{"formula": "hydrogenated amorphous silicon carbide (SiC:H) with 42% H (modelled as Si40C44H60)", "case": "reaction Si-H + NH3 → Si-NH2 + H2 of one molecule with one Si-H bond, at one 1.49 Å bond picked for a low transition state, with the attacked Si bonded to 1 H and 3 C, and the leaving H to 1 Si", "xc": "PBE0-D3(BJ) on r2SCAN+rVV10 geometries", "remark": "barely checked against measurements; the glass is a bond-switching model; probably about 0.2 eV too low, to judge by coupled cluster on molecules; the highest of 2 saddles", "transition-state energy relative to the gas-phase molecule and pristine glass [eV]": 1.03, "E_TS − E(lowest state of the molecule beside the bond) [eV]": 1.40}
{"formula": "bare Ru(0001) surface", "case": "tricarbonyl(1,3-cyclohexadiene)ruthenium adsorbed on a full inhibitor layer of (dimethylamino)trimethylsilane (bound by SiMe3(NMe2) → SiC5H14N* + ½ H2; 1.9 per nm²), less one molecule per cell,, 1.57 nm² supercell", "xc": "rev-vdW-DF2//r2SCAN+rVV10", "remark": "not checked against measurements; the inhibitors move aside, over an unknown barrier", "molecular adsorption energy, E(surface + molecule) − E(surface) − E(molecule) [eV]": -3.35}
{"formula": "α-cristobalite SiO2(101) surface with 2.4 OSi(CH3)3 and 2.4 OH groups per nm²", "case": "F atom (bonded to Si of the surface) of reacted F2 (split into F (on Si) and CH3F (with CH3 from the slab, with no bond to the surface)), surface concentration Γ = 0.61 nm⁻²", "xc": "r2SCAN on r2SCAN+rVV10 geometries", "remark": "one of several forms of this termination; other products may be lower", "ground-state partial charge on F from Bader analysis [e]": -0.86, "Bader atomic charge q(F) in the core-hole final state, hole charge counted [e]": -0.02, "core-hole-induced increase in the adsorbate's Bader electron count (overestimates CT)": 0.15}
{"formula": "cubic W", "sg": "Im-3m", "case": "C atoms dispersed at random in the lattice interstices, defect-to-lattice-site ratio 6.0:100", "xc": "PBEsol", "root-mean-square displacement of atoms from their ideal lattice positions [Å]": 0.15, "largest principal strain against the perfect crystal at equal volume (in any cell, uncertain by up to 2 points) [%]": 0.7, "average interstitial–W coordination number": 6}
{"formula": "Ge–Si hydrolysis (cluster: GeH2(OH)-SiH3, model for: SiGe, reagent and solvent: water)", "case": "in neat water with 3 additional explicit waters, direct route without adduct formation", "xc": "LC-ωPBE-D3(BJ)/SMD//B3LYP-D4", "remark": "this method missed its lab check; the change with temperature is unreliable; ωB97M-V's barriers for Ge and SiGe are far above those from measured etch rates", "log10 of the per-bond transition state theory rate in s⁻¹ at 80 °C in pure H2O": -14.9, "log10 of the per-bond transition state theory rate in s⁻¹ at 160 °C in pure H2O": -11.1}
{"formula": "Ruddlesden-Popper Sr2TiO4 with 2 Pb for Sr in 4 formula units", "case": "lowest arrangement found, stress-free, space group P-1, the ideal Ruddlesden-Popper cell's axes a ≤ b, single domain at 0 K and fixed strain", "xc": "LDA", "remark": "the same calculation in r2SCAN+rVV10 missed its lab check", "dielectric constant along a between fields of ±1 MV/cm": 73.9, "field-induced polarization along a at 1 MV/cm [μC/cm²]": 6.46, "stored energy density at 1 MV/cm along a [J/cm³]": 3.17}
{"formula": "gas-phase dissociative electron attachment e⁻ + Hdmamp → dmamp + H⁻", "case": "parent molecule: 1-dimethylamino-2-methyl-2-propanol, dmamp: 1-dimethylamino-2-methyl-2-propoxyl radical", "xc": "PBE0-D3(BJ)//ωB97X-D3(BJ)", "remark": "not checked against measurements", "thermochemical threshold at 0 K [eV]": 3.63}
{"formula": "amorphous multicomponent oxide with In, Ga and Zn cations in a mole ratio of 5:1:6", "case": "In atom (bonded to 5 O and 1 H; to 6 O without the defect; 2.08 Å from the defect) at an O vacancy holding one H (charge -1; as H on metal; the missing O was bonded to 3 In; nearest metals In at 1.9 Å, In at 2.2 Å, In at 2.4 Å, In at 2.5 Å and Ga at 3.6 Å)", "xc": "HSE06 on r2SCAN geometries", "remark": "such values missed their lab check, which had only other elements; a learned potential made the glass; it may ionize in a larger cell; metals trap two of the electrons, and in HSE06 such forms are almost never as stable as charge +1; includes a lasting rearrangement of the glass", "¹¹⁵In NMR quadrupolar coupling parameter C_Q [MHz]": 260}
{"formula": "cubic GaAs", "sg": "F-43m", "case": "one-dimensional strain normal to (100), laterally clamped", "xc": "PBEsol", "true stress at 1.2% tensile strain [GPa]": 1.29, "true stress at 3% tensile strain [GPa]": 3.16, "true stress at 6% tensile strain [GPa]": 6.05, "true stress at 9% tensile strain [GPa]": 8.65, "true stress at 12% tensile strain [GPa]": 11.0, "true stress at 15% tensile strain [GPa]": 13.0}
{"formula": "bixbyite In2O3", "sg": "Ia-3", "case": "bismuth replacing indium (Bi_In), charge +2, on the In site with 6 O at 2.18 Å, atom: O with 1 Bi at 2.12 Å and 3 In at 2.20 to 2.30 Å, 2.1 Å from the defect", "xc": "r2SCAN", "ground-state q_Bader(O) [e]": -1.21, "Bader charge difference Δq of O (defective minus pristine crystal) [e]": 0.08}
{"formula": "zinc-blende GaP", "case": "zirconium replacing gallium (Zr_Ga), +1 charge state, 1 × 10²⁰ defects per cm³, excluding phonon scattering by free carriers", "xc": "PBEsol (partly with r2SCAN force constants) + T-matrix and Boltzmann transport", "remark": "the same calculation in r2SCAN missed its lab check on dopants that give free carriers; the defect's scattering is probably a little low; from a small supercell, whose images affect the defect strongly", "suppression of the phonon thermal conductivity at 300 K [%]": 65, "increase in thermal resistivity at 300 K [m K/kW]": 19}
{"formula": "gas-phase reaction e + SbH2(SH) → SH⁺ + SbH2 + 2e", "xc": "ωB97M-V//ωB97X-D3(BJ)", "remark": "not checked against measurements", "thermochemical threshold at 0 K [eV]": 12.87}
{"formula": "substitutional Ru at the W site 3.1 Å below the Si-terminated (112) surface of tetragonal WSi2", "xc": "r2SCAN+rVV10 on rescaled rev-vdW-DF2 geometries", "remark": "the same calculation in rev-vdW-DF2 missed its lab check on pure metals", "Ru-for-W substitution energy vs. solid ruthenium and tungsten [eV]": -0.58, "energy of the impurity at this site relative to the same kind of site 5.1 Å deep (negative means more stable here) [eV]": -0.18}
{"formula": "H:Si0.5Ge0.5(100)-(2×1) with both atoms of every dimer singly H-terminated", "case": "O atom (in O2; bonded to O, and to Si of the surface; one of 2 alike) of reacted O2 (inserted into a surface Si-Si bond), surface concentration Γ = 0.82 nm⁻²", "xc": "HSE06 ΔSCF on r2SCAN+rVV10 geometries", "remark": "one random arrangement of the alloy; other products may be lower; less sure, as electrons probably drifted into a level that the hole pulls down", "O 1s binding energy (referenced to the vacuum level of the adsorbate-free surface, calibrated to one measured line) [eV]": 536.48}
{"formula": "Hf0.5Zr0.5O2 in the tetragonal P42/nmc structure with Ca replacing 3.12% of the cations, charge-balanced by vacancies on 1.56% of the O sites", "case": "in-plane lattice fixed to the polar phase's (111) plane at +1% biaxial strain, most stable orientation of this phase, one Zr16Hf15CaO63 special quasirandom structure", "xc": "LDA", "remark": "not checked against measurements", "shortest axis of the pseudocubic unit cell [Å]": 5.038, "pseudocubic lattice parameter b_pc, with a_pc ≤ b_pc ≤ c_pc [Å]": 5.039, "longest pseudocubic lattice constant [Å]": 5.134}
{"formula": "t-HfO2 (101) slab in vacuum (P42/nmc, 5 cation layers)", "case": "Miller indices based on a 3.6 × 3.6 × 5.2 Å unit cell, relaxed in-plane lattice constants, areas taken before relaxation, unpassivated", "xc": "r2SCAN+rVV10", "remark": "this method missed its lab check; the film left that phase as it relaxed, and what it became depends on the search", "percent change in the distance between cation planes 1 and 2 with respect to the bulk (counting inward from each surface and averaging the two) [%]": 19.0, "percent change in the distance between cation planes 2 and 3 with respect to the bulk (counting inward from each surface and averaging the two) [%]": 19.5}
{"formula": "V_As near the interface of Al2O3 with cation-terminated In0.5Ga0.5As(001)", "case": "4.8 Å into the In0.5Ga0.5As from interface 2, the lower cation-terminated (001) face of In0.5Ga0.5As against Al2O3, at a site bonded to 2 Ga + 2 In, Fermi level at the VBM of In0.5Ga0.5As, against grey As", "xc": "r2SCAN", "remark": "one site in one model; the defect moves or rebonds away from this site; not converged with the cell's size; not checked against measurements", "ΔH_f (q = -3) [eV]": 4.89}
{"formula": "aqueous cleavage of the In-N bond of [In(OH)3-NH2]⁻ (a cluster model of InN in an alkali) by water", "case": "hydrolytic cleavage in neat water with 3 additional explicit waters", "xc": "ωB97M-V/SMD//B3LYP-D4", "remark": "this method missed its lab check; the metal has fewer neighbors than in many solids, so may react far more easily than its film; the metal may hold too few waters; ωB97M-V's barriers on metals are below measured ones", "gas-phase electronic component of the free-energy barrier at 25 °C [kJ mol⁻¹]": 27.8, "ΔΔG‡_solv (continuum model, 25 °C) [kJ mol⁻¹]": 8.0, "zero-point correction to the Gibbs free energy barrier at 25 °C [kJ mol⁻¹]": -4.1, "thermal enthalpy term ΔH‡_therm of the Gibbs energy of activation at 25 °C [kJ mol⁻¹]": 0.9, "−TΔ‡S (25 °C) [kJ mol⁻¹]": -3.8}
{"formula": "amorphous multicomponent oxide with In, Ga and Zn cations in a mole ratio of 10:1:1", "case": "O atom (bonded to 3 In at 2.00 to 2.15 Å), pristine, quenched model 1", "xc": "r2SCAN", "remark": "such values missed their lab check; a learned potential made the glass", "C_Q (e²qQ/h) of ¹⁷O [MHz]": 4.96, "electric-field-gradient (EFG) asymmetry η": 0.34}
{"formula": "interstitial O near the a-HfO2/a-InGaZn4O7 interface", "case": "in amorphous HfO2, 1.9 Å away from interface 1, relaxed coordination 2 × Hf + 1 × O in charge state +2 and 4 × Hf in charge state -2", "xc": "TASK", "remark": "one site in one model; one charge is only metastable; the glass itself may hold the carrier; not converged with the cell's size; the same calculation in HSE06 missed its lab check", "(+2/+1) charge transition level above the a-InGaZn4O7 VBM [eV]": -0.57}
{"formula": "molybdenum (110) surface, bare before adsorption, with 3.6 × 10¹⁴ H atoms/cm² adsorbed", "case": "0.84 nm² surface cell", "xc": "RPBE//r2SCAN+rVV10", "remark": "r2SCAN+rVV10 missed its lab check on level shifts", "work function [eV]": 4.40, "Φ(modified) − Φ(unmodified) [eV]": 0.02}
{"formula": "zinc blende AlN with Ca on 4.17% of the cation sites and Zr on 4.17% of the cation sites", "case": "stress-free, one quasi-random Al44Ca2Zr2N48 cell", "xc": "r2SCAN", "remark": "not checked against measurements", "lattice parameter a [Å]": 4.432}
{"formula": "the gas-phase addition WOF4 + BH3 → WH(BH2O)F4", "xc": "transition-state theory with Eckart tunneling on ωB97M-V//ωB97X-D3(BJ)", "remark": "not checked against measurements; overstated, as the saddle lies below the reactants; may be far slower at low pressure", "log10(k_∞/k_coll) at 100 °C": -4.2, "log10(k_∞/k_coll) at 200 °C": -4.1, "log10(k_∞/k_coll) at 300 °C": -4.1, "log10(k_∞/k_coll) at 400 °C": -4.0}
{"formula": "gas-phase reaction Al(CH2CHCH2)I2 → AlHI2 + CH2CCH2", "xc": "RPBE//PBE0-D3(BJ)", "remark": "the same calculation in ωB97M-V missed its lab check on main-group barriers", "enthalpy barrier at 298 K for one step [kJ mol⁻¹]": 160.9}